Calculated properties

compound & space group & system & method & remark & result \\
\hline
parallel bilayer GaSe-type InS, AbbA BccB to AbbA CaaC sliding pathway & - & sites lettered from the bottom, anions in capitals & r²SCAN+rVV10 & this method missed its lab check & width of a shear domain wall (Frenkel-Kontorova model) 3.45 nm \\
amorphous HfO₂ with 6.7 × 10¹⁴ OH groups/cm² & - & reaction O-AlCl2* + H2O → O-AlCl(OH)* + HCl (co-reactant's ligand exchange; following O-H* + AlCl3 → O-AlCl2* + HCl; the grafted Al is bonded to one O and one OH of the surface), 1.19 nm² cell & r²SCAN+rVV10 & this method missed its lab check on barriers; a lower path may exist; one patch of a glass that a learned potential made; the barrier may be largely the molecule's release from another site & activation barrier (from the adsorbed state) 1.19 eV; transition-state energy (relative to the separated reactants) 0.18 eV; reverse barrier (from the adsorbed products) 0.22 eV; overall barrier (largest rise from any state to a later one, desorption included) 1.41 eV \\
organosilicate glass (SiCOH) with one methyl group to each Si (modelled as Si22C22O33H66) & - & reaction Si-O + CH3OH → Si-OCH3 + H-O of one molecule with one Si-O bond, at one 1.63 Å bond picked for a low transition state, with the attacked Si bonded to 3 O and 1 C, and the leaving O to 2 Si at an angle of 132° to the bond, before the molecule comes & r²SCAN+rVV10 & the glass is a bond-switching model & Bader charge of the attacked Si 3.16 e; Bader charge of the leaving O -1.64 e \\
bare Cu(111) & - & surface Cu atom (bonded to 9 Cu, and to Ga of the adsorbate; level with the adsorbate-free surface's top heavy atom; one of 3 alike) beside reacted GaBr3 (split into BrGa (on Cu) and 2 × Br (on Cu)), coverage 1.14 per nm² & r²SCAN+rVV10 & other products may be lower & shortest bond length Cu-Cu 2.47 Å; longest bond length Cu-Cu 2.55 Å; bond length Cu-Ga (to the adsorbate) 2.39 Å \\
β-Si₃N₄(0001) with 6.0 × 10¹⁴ NH₂/cm² and 6.0 × 10¹⁴ NH/cm² & - & etch step (*N)2(*NH)SiH + HF(g) + H2O(g) → (*N)2(*NH)SiF + H2(g) + H2O(g) (HF replacing H, with H2O as the proton's relay), 1.50 nm² cell & RPBE//r²SCAN+rVV10 & not checked against measurements & co-adsorption energy of both molecules before reaction (negative if bound) -0.65 eV \\
HF-modified (2.8 nm⁻²) reconstructed a-SiO₂ surface with OH & - & recoil ejection of SiF2 from the surface, kick along the outward normal to the group SiF2 as a whole, which has 2 Si-O bonds to the surface and whose Si lies 3.09 Å below the highest atom, 1.45 nm² cell at 0 K & PBEsol on r²SCAN geometries & not checked against measurements; a learned potential made the glass & frozen-atom removal energy (to take neutral SiF2 far away with every atom frozen) 10.28 eV \\
thermal ALD of MoSi2 on Si-terminated hexagonal MoSi2(10-11) from Mo(N(CH3)2)4, then Si2Cl6, then H2 & - & doses: 10 Pa for 2 s then 100 Pa for 10 s then 100 Pa for 10 s, with 5 s purges & a mean-field microkinetic model on rev-vdW-DF2 (worse than guessing on published processes) & this model missed its lab check; growth from the precursor alone may be false; the model has no sink for the precursor's carbon, so any that stays limits growth; saturation is unsure, as dense layers rebuild the surface; unlimited, CVD-like growth from an endless supply of gas, off the film's composition, with solid Mo2C favoured & net Mo growth per cycle (200 °C) 3100 atoms/nm²; net Si growth per cycle (200 °C) 0.022 atoms/nm²; net Mo growth per cycle (300 °C) 100000 atoms/nm²; net Si growth per cycle (300 °C) 0.38 atoms/nm² \\
all-amorphous SiO₂-on-InGaZnO₄ stack & - & interstitial O (charge +2; 6.2 Å into the amorphous InGaZnO4 from the interface; nearest its centre are O at 0.0 Å, O at 1.4 Å and Zn at 2.0 Å) in a stack & PBEsol on HSE06 geometries & atoms' shifts narrowly missed their lab check; one small model of the interface; includes a wider rearrangement of the stack; an unsure alignment; atoms move off their sites & initial-state O 1s binding-energy shift caused by the defect (one atom 3.2 Å from the defect's centre, the highest in value of 3 sorts there) 0.43 eV; initial-state In 3d binding-energy shift caused by the defect (one atom 3.4 Å from the defect's centre) 0.20 eV; initial-state Zn 2p binding-energy shift caused by the defect (one atom 3.4 Å from the defect's centre) 0.45 eV; initial-state O 1s binding-energy shift caused by the defect (one atom 3.5 Å from the defect's centre) 0.24 eV \\
V_O–Cl complex near the Si(001)/Si₄O₅N₂ interface & - & 0.3 Å into the amorphous Si4O5N2 from interface 1 & HISS & one site in one model; not checked against measurements & binding energy (positive if bound) relative to a free Cl atom (Fermi level at the VBM of Si) 2.68 eV \\
amorphous In-Ga-O with In:Ga = 1:2 & - & O atom (bonded to 3 In; 3.55 Å from the defect) at an O vacancy holding two H (charge +2; as one H on metal and a hydroxyl; the missing O was bonded to 3 Ga; nearest metals Ga at 1.8 Å, Ga at 2.3 Å, Ga at 2.7 Å, Ga at 3.0 Å and Ga at 3.0 Å) & r²SCAN & not checked against measurements; a learned potential made the glass; without the cell's charged background, about 0.2 eV higher per unit of positive charge; with the core hole its sign may differ & initial-state O 1s binding-energy shift (relative to its element's mean in the defect-free film) -0.27 eV; initial-state O 1s binding-energy shift (relative to the same atom without the defect) 0.03 eV \\
clean Si(111)-2×2 with adatoms & - & band of the symmetric Si-H stretch of SiH3 bonded to Si (one mode per cell) at the reacting site after the step Si2H6(g) → Si2H5* + H* (at an adatom and the nearest rest atom (bare Si and bare Si)), 1.5 nm² cell & r²SCAN+rVV10 & not checked against measurements; the product may have lower forms & infrared intensity (per cell, field normal to the surface) 0.0 km/mol \\
A-type lanthanum(III) oxide & - & Sb substitutional on La, net spin 1 μB at charge +1 and 0 μB at charge 0 & DD-r²SCAN + one-dimensional multiphonon theory with HSE06 coupling & one charge is never the lowest (negative U); the host also self-traps holes; from an extrapolated curve; depends on where the coupling is taken; such values missed their lab check badly, and real capture can be far faster & direct multiphonon capture cross-section at 300 K (hole capture at charge 0) 2.5e-18 cm² \\
Si₀.₅Ge₀.₅(100)(2×1) with one H at each end of every dimer, after taking up 2.4 × 10¹⁴ HF/cm² & - & recoil ejection of F from the surface, kick along the outward normal to the F atom, which has 1 F-Si bond to the surface and is outermost, 1.22 nm² cell at 0 K, one trajectory after a recoil of 5.374 eV & r²SCAN molecular dynamics & may be off, as the trajectory didn't conserve energy well & gain in potential energy (at 7.6 fs) 1.20 eV; gain in potential energy (at 16.44 fs) 2.47 eV; gain in potential energy (at 32.94 fs) 2.93 eV; gain in potential energy (at 112.44 fs) 4.30 eV \\
PtF₄* dissociation to PtF₃* + F* at the (111) surface of platinum & - & - & harmonic transition-state theory on optB88-vdW//rev-vdW-DF2 & the same calculation in rev-vdW-DF2 missed its lab check on barriers & log10 of the forward rate constant in s⁻¹ (200 °C) 5.6; log10 of the forward rate constant in s⁻¹ (300 °C) 6.9; log10 of the forward rate constant in s⁻¹ (400 °C) 7.8; log10 of the backward rate constant in s⁻¹ (300 °C, per site at unit coverages) 6.7 \\
solution-phase reaction S(O)₂(OH)(OOH) + SiH(GeH₃)₃ → H₂SO₄ + SiH(GeH₃)₂(OGeH₃) (solvent: water) & - & undissociated molecules at 1 mol/L in pure water, no explicit solvent & LC-ωPBE-D3(BJ)/SMD//B3LYP-D4 & checked against only a few measurements & Gibbs energy of reaction at 25 °C -427.5 kJ/mol \\
aqueous cleavage of the Si-O bond of Si(OH)F2-OH by two HF & - & 3 further explicit waters, etchant at 1 mol/L, its parts already together, associative path & r²SCAN-D4/SMD//B3LYP-D4 & this method missed its lab check; the change with temperature is unreliable & log10 of the Eyring rate per bond in s⁻¹ (80 °C, 1 mol/L of preassociated etchant) 6.6 \\
monoclinic YAl₃N₄ & Cm & Li substitutional on Y, an ordered alloy & DD-RSH-CAM & - & distance from the Li atom to its nearest neighbour, N (charge -1) 2.00 Å; displacement of the Li atom from the lattice site (charge -1) 0.18 Å; distance from the Li atom to its nearest neighbour, N (charge -2) 2.00 Å; displacement of the Li atom from the lattice site (charge -2) 0.04 Å \\
cyclo[CCHCHCHCH] adsorbed on Ru/Si-terminated CsCl-type RuSi(110) precovered with 14.4 Si per nm² & - & 0.97 nm² cell & rev-vdW-DF2 & - & shortest bond from adsorbate C to surface Si 1.94 Å; longest C-C bond length within the adsorbate 1.49 Å; C-H bond length within the adsorbate 1.09 Å \\
amorphous In-Zn-O with In:Zn = 2:1 & - & O atom (neighbours Zn at 1.98 Å (which has 4 O), Zn at 2.00 Å (4 O), Zn at 2.16 Å (4 O), In at 2.20 Å (5 O); 1.61 Å from the defect) at an O vacancy (charge +2; the missing O was bonded to 1 In and 3 Zn; nearest metals Zn at 1.8 Å, Zn at 2.0 Å, In at 2.7 Å, Zn at 2.7 Å and In at 3.3 Å) & r²SCAN with half a core hole & such values missed their lab check; a learned potential made the glass & shift of the onset of the O K-edge absorption (relative to the same atom without the defect) 0.31 eV; shift of the centroid of the O K-edge absorption (relative to the same atom without the defect) -0.26 eV \\
TiAlN2 & I41/amd & P trapped at a vacancy of Al, P next to 3 N, one Ti atom moved from its own site to a site of Al, including the vacancy's formation, P taken from PH3 with release of H2, removed Al referred to the pure element & r²SCAN & not checked against measurements & solution energy (without zero-point energy) 5.00 eV; solution energy (with zero-point energy) 4.83 eV \\
transition state of the gas-phase abstraction Ru(acac)3 + H → Ru(CH3C(O)CHC(CH2)O)(acac)2 + H2 & - & triplet path; acac: acetylacetonate & ωB97X-D3(BJ) & - & magnitude of the imaginary frequency 1492 cm-1; total Hirshfeld charge on the first reactant's atoms 0.01 e; net spin population on the first reactant's atoms 1.54 \\
SiCl3 adsorbed on Si-terminated Mo3Si(110) precovered with 11.8 O per nm² & - & 1.35 nm² cell & rev-vdW-DF2 & the surface itself rearranges; the layer has a lower arrangement that the search missed & net Bader charge on the adsorbate 0.03 e; work function change on adsorption 0.11 eV; highest harmonic wavenumber of the adsorbate 561 cm-1 \\
the gas-phase dissociative electron attachment e⁻ + As(NEt2)2(OH) → As(NEt2)2⁻ + OH & - & - & B2GP-PLYP-D3(BJ)//ωB97X-D3(BJ) & not checked against measurements & thermochemical threshold energy at 0 K 2.79 eV \\
orthorhombic zirconium disilicide & Cmcm & Pd diffusing by the vacancy mechanism, on Si's site, paired with a vacancy of Si, axes c < a < b & RPBE on r²SCAN geometries & not checked against measurements & solute-vacancy binding energy (positive if they attract) -0.22 eV \\
baddeleyite (zirconium oxide) & - & complex formed by a Mg substitutional on Zr and a C substitutional on O, charge -2, at a 3-fold site of O, C1 symmetry, local vibrational mode: the only one & PBEsol at r²SCAN's lattice & its lab check passed, but had no case like this; may lie within the host's longitudinal optical band & harmonic wavenumber 840 cm-1 \\
an Al vacancy near the interface of pseudomorphic Al0.25Ga0.75N on GaN(0001) & - & 4.2 Å into the Al0.25Ga0.75N from interface 1, the Ga face, (0001), of GaN against Al0.25Ga0.75N, at a site bonded to 4 N & TASK & one site in one model; a metastable level in HSE06; a broken-symmetry spin state; the same calculation in HSE06 missed its lab check & transition level above valence band of GaN (+1/0) 0.08 eV \\
amorphous In-Zn-O with In:Zn = 1:3 & - & Zn atom (bonded to 4 O; 2.64 Å from the defect) at an O vacancy holding one H (charge -1; as H on metal; the missing O was bonded to 2 In and 1 Zn; nearest metals Zn at 1.9 Å, In at 2.1 Å, In at 2.2 Å, Zn at 2.6 Å and Zn at 2.9 Å) & r²SCAN & not checked against measurements; a learned potential made the glass; it may ionize in a larger cell; metals trap two of the electrons, and in HSE06 such forms are almost never as stable as charge +1; without the cell's charged background, about 0.2 eV higher per unit of positive charge; with the core hole its sign may differ & initial-state Zn 1s binding-energy shift (relative to its element's mean in the defect-free film) 0.05 eV; initial-state Zn 1s binding-energy shift (relative to the same atom without the defect) 0.37 eV \\
Al(C₂H₅)₃Br/D0_23-ZrAl₃(110) (Al-terminated) & - & - & rev-vdW-DF2 & this method missed its lab check & formation energy (against Al(s), HBr(g), CH4(g) and H2(g)) 1.68 eV \\
trigonal divanadium nitride & P3̄1m & Si diffusing by the vacancy mechanism, on V's site, paired with a vacancy of V & optB86b-vdW on r²SCAN geometries & not checked against measurements; activation energies built on it missed their lab check & migration barrier (along [001]) 2.62 eV; upper bound on the migration barrier (in all three dimensions) 2.86 eV; top of the highest hop in which the guest moves (above the lowest guest-vacancy pair) 2.47 eV \\
reaction Si2H6* → 2 SiH3* on Ni-terminated δ-Ni2Si(100) (axes b < a < c) precovered with 2.9 CH2CHCH2 per nm² & - & 1.05 nm² cell & rev-vdW-DF2 & not checked against measurements; the layer rearranges into a higher form than its reference, and a lower one may exist; it may split as it lands & reaction energy (each species adsorbed separately) -0.51 eV \\
one excess Y atom in amorphous carbon hydrogenated to 36 at.% H & - & Fermi level at mid-gap & r²SCAN+rVV10 on r²SCAN geometries & not checked against measurements; the glass is a bond-switching model; the cell was lower at charge 0, which isn't counted; an electronic state is unsure & most stable charge state 1 e \\
V_Si defect in the near-interface region of SiO₂-on-Si₀.₇₅Ge₀.₂₅(110) with Si₀.₇₅Ge₀.₂₅ pseudomorphically strained to Si & - & 4.7 Å into the Si0.75Ge0.25 from interface 1, at a site bonded to 1 Ge + 3 Si & HISS & one site in one model; shallow levels aren't counted & stable charge with the Fermi level at the VBM of Si0.75Ge0.25 0.00 e; stable charge with the Fermi level at the CBM of Si0.75Ge0.25 -1 e \\